DFT results

When the splitting of an adsorbed Si2H6 molecule into 2 SiH3 adspecies on W(110) is calculated with rev-vdW-DF2 (remark: it probably has a faster way to split), the Si–Si separation in the transition state of the bond undergoing scission is 3.86 Å, the ν‡ (magnitude of the imaginary frequency, fixed slab) is 227 cm⁻¹, the net Bader charge of the adsorbate at the transition state is -0.83 e and the zero-point vibrational energy correction to the forward reaction barrier is 0.00 eV.
When the reaction Si2* → 2 Si* on Ru/Si-terminated CsCl-type RuSi(110) is calculated with rev-vdW-DF2, the Si–Si separation in the transition state of the bond undergoing scission is 3.58 Å, the ν‡ (magnitude of the imaginary frequency, fixed slab) is 102 cm⁻¹, the net Bader charge of the adsorbate at the transition state is 0.79 e and the zero-point vibrational energy correction to the forward reaction barrier is -0.02 eV.
When the fragmentation of surface-bound Si3H8 into surface-bound SiH3SiH2 and SiH3 on silicon-terminated CoSi2(111) with 16.1 predeposited silicon atoms per square nanometer (1.12 nm² cell) is calculated with rev-vdW-DF2, the Si–Si separation in the transition state of the bond undergoing scission is 2.59 Å, the ν‡ (magnitude of the imaginary frequency, fixed slab) is 290 cm⁻¹, the net Bader charge of the adsorbate at the transition state is -0.07 e and the zero-point vibrational energy correction to the forward reaction barrier is -0.04 eV.
When SiH3SiH2* dissociation to SiH3* and SiH2* on the silicon-terminated (021) surface of C49-phase TiSi2 (a < c < b setting) is calculated with rev-vdW-DF2, the Si–Si separation in the transition state of the bond undergoing scission is 2.65 Å, the ν‡ (magnitude of the imaginary frequency, fixed slab) is 51 cm⁻¹, the net Bader charge of the adsorbate at the transition state is -0.54 e and the zero-point vibrational energy correction to the forward reaction barrier is -0.05 eV.
When the splitting of SiH3SiH2* into SiH3* and SiH2* on the silicon-terminated (021) face of ZrSi2 (c the shortest axis, b the longest) is calculated with rev-vdW-DF2, the Si–Si separation in the transition state of the bond undergoing scission is 2.69 Å, the ν‡ (magnitude of the imaginary frequency, fixed slab) is 214 cm⁻¹, the net Bader charge of the adsorbate at the transition state is -0.38 e and the zero-point vibrational energy correction to the forward reaction barrier is -0.05 eV.
We ran rev-vdW-DF2 on SiH3SiH2SiH2(a) → SiH2SiH2(a) + SiH3(a) at the Si-terminated Mo3Si(110) surface and found that its Si–Si separation in the transition state of the bond undergoing scission is 2.69 Å, its ν‡ (magnitude of the imaginary frequency, fixed slab) is 114 cm⁻¹, its net Bader charge of the adsorbate at the transition state is -0.41 e and its zero-point vibrational energy correction to the forward reaction barrier is -0.03 eV.
We ran rev-vdW-DF2 on the reaction SiH3SiH2SiH2* → SiH2SiH2* + SiH3* on Si-terminated tetragonal WSi2(112) and found that its Si–Si separation in the transition state of the bond undergoing scission is 2.60 Å, its ν‡ (magnitude of the imaginary frequency, fixed slab) is 157 cm⁻¹, its net Bader charge of the adsorbate at the transition state is 0.02 e and its zero-point vibrational energy correction to the forward reaction barrier is -0.05 eV.
We ran rev-vdW-DF2 on dissociation of adsorbed SiH2SiH2 into 2 adsorbed SiH2 on the Si-terminated NiSi2(111) surface and found that its Si–Si separation in the transition state of the bond undergoing scission is 2.88 Å, its ν‡ (magnitude of the imaginary frequency, fixed slab) is 162 cm⁻¹, its net Bader charge of the adsorbate at the transition state is 0.15 e and its zero-point vibrational energy correction to the forward reaction barrier is -0.05 eV.